Simulation summary

According to DFT (r2SCAN), Ga4GeS4 in Pa-3, No. 205 has a density of 4.17 g/cm³, an energy above competing phases of 8 meV/atom and a cohesive energy of 3.69 eV/atom. At the r2SCAN+rVV10 level, Zn4CdSe4S in Imm2, No. 44 shows a net magnetic moment of 0.00 μB per atom. According to r2SCAN+rVV10, CdSr2As2 in Cmc21, No. 36 has a density of 5.10 g/cm³, an energy above competing phases of -72 meV/atom and a cohesive energy of 3.42 eV/atom. According to PBEsol+DMFT at 600 K with a fixed double counting, paramagnetic, GaCo2La in Pmma, No. 51 has a paramagnet's gap by DMFT of 0.0 eV, a mass enhancement by DMFT of 1.90, an electronic heat capacity coefficient γ by DMFT, per formula unit of 33.1 mJ/(mol K²), a largest instantaneous local moment along one axis by DMFT of 1.56 μB and a paramagnet's largest lasting local moment along one axis by DMFT of 0.67 μB. According to DFT (r2SCAN), Mn2Co3Si in P63/mmc has a bulk modulus of 165 GPa. According to DFT (r2SCAN), PuNi3-type Fe3Th has a bulk modulus of 108 GPa. According to hybrid DFT (HSE06), strontium copper tellurate in I4/m, No. 87 has a calculated band gap of 3.53 eV. At the DFT (r2SCAN) level, Ta3Cs2Br9 in C2/m, No. 12 shows a volume of 34.2 Å³ per atom. At the DFT (r2SCAN) level, Sn2CuCoHf2 in P3m1, No. 156 shows a formation energy of -0.36 eV per atom. At the DFT (r2SCAN) level, PtBaSi in P213, No. 198 shows a shear modulus of 31 GPa and a Young's modulus of 83 GPa. At the DFT (r2SCAN) level, ZnPdY in Pnma, No. 62 (without spin polarization) shows a calculated band gap of 0.00 eV. According to derived from DFT (r2SCAN), Bi2S3O10 in C2/c, No. 15 has a band gap of the r2SCAN run from which G0W0 starts of 4.04 eV. According to r2SCAN+rVV10, SnAuCu (0 0 1) in I4/mmm, No. 139 has a surface energy of 1.00 J/m². At the DFT (r2SCAN) level, 1T-zirconium(IV) sulfide (0001) in P-3m1, No. 164 shows a surface energy of 0.04 J/m². According to DFT (r2SCAN), Y2Ge3 in Immm, No. 71 has a volume of 21.9 Å³ per atom. At the DFT (r2SCAN) level, Sc7Tl3 in Immm shows a volume of 23.2 Å³ per atom. According to DFT (r2SCAN), Al4CoFe2 in I4/mmm, No. 139 has a density of 4.93 g/cm³, an energy above competing phases of 123 meV/atom, a cohesive energy of 4.27 eV/atom and a states at Fermi level of 0.47 per eV per atom. At the DFT (r2SCAN) level, Ni4SrO8 (01-12) in R-3m, No. 166 shows a surface energy of 0.85 J/m². According to DFT (r2SCAN), Zn5Mn2 in C2/c, No. 15 has a volume of 14.1 Å³ per atom. At the r2SCAN+rVV10 level, Cu4TiS4 in I-42m shows a bulk modulus of 89 GPa. According to r2SCANh, Mo2VO6 in P42/mnm, No. 136 has a net magnetic moment of 0.33 μB per atom. At the hybrid DFT (HSE06) level, BeHg3S4 in I-42m, No. 121 shows a calculated least direct gap of 1.41 eV and a calculated band gap with spin-orbit coupling of 1.41 eV. At the DFT (r2SCAN) level, Cu3HfSe4 in P-43m shows a formation energy of -0.63 eV per atom. According to DFT (r2SCAN), Rh3Co2La2B4 (0 1 1) in Fmmm, No. 69 has a surface energy of 1.87 J/m².